Computed values

CaHf2S4 (space group P2/m) | r2SCAN, for the best-conducting or the mean polarisation | lowest plasmon energy (best-conducting or mean polarization) 1.93 eV
strontium iridium boride (SrIrB) (space group P-6m2, #187) | r2SCAN, for the best-conducting or the mean polarisation (remark: above a zero of ε1 at 0.30 eV that is too damped to count) | lowest plasmon energy (best-conducting or mean polarization) 8.33 eV
Sr2Mg2Au intermetallic (space group Immm, #71), wavelength: 350, thickness: 10 | PBEsol, for the best-conducting or the mean polarisation | lowest plasmon energy (best-conducting or mean polarization) 8.56 eV
ordered Cs0.5Rb0.5Sn2 (space group F-43m, #216) | r2SCAN, for the best-conducting or the mean polarisation (remark: above a zero of ε1 at 4.08 eV that is too damped to count) | lowest plasmon energy (best-conducting or mean polarization) 10.78 eV